Computed values

Pb3Si5 (space group I-42m)
functional: HSE12
remark: doubtful
calculated smallest direct gap: 0.531 eV

InCd2LiS4 (space group I-42m)
functional: HSE06
calculated smallest direct gap: 2.712 eV

Li2RbSb (space group R-3m)
functional: sX-LDA
calculated smallest direct gap: 0.769 eV

Ba2TeI2 (space group R-3m)
functional: optB88-vdW
calculated smallest direct gap: 2.881 eV

β-gallium oxide (space group C2/m)
functional: r2SCAN
calculated smallest direct gap: 3.053 eV
experimental value: smallest direct gap = 4.9 eV (β, ARPES)

CdMg3O4 (space group Pmmm)
functional: r2SCAN+D3(BJ)
calculated smallest direct gap: 3.551 eV

K2HSBr (space group P21/m)
functional: r2SCANh
calculated smallest direct gap: 4.673 eV

titanium dioxide (space group Pna21)
functional: HISS
calculated smallest direct gap: 5.875 eV
experimental value: TiO2 (anatase, I41/amd): smallest direct gap = 3.5 eV

MgCd2WO6 (space group R3), +1.5% shear strain between [0001] and [11-20]
functional: GW (G0W0@HSE06)
calculated smallest direct gap: 4.260 eV

TeSe2 (space group C2/m), ε_[001] = +1%, uniaxial
functional: r2SCANh
calculated smallest direct gap: 1.206 eV

Pd2Se2IBr3 (space group Pm), on the lattice of Pd2Te2IBr3
functional: HLE17
calculated smallest direct gap: 0.736 eV

Li2SiN2 (space group I4/mmm), lattice parameters set to Li2CN2 values
functional: B3PW91
calculated smallest direct gap: 3.067 eV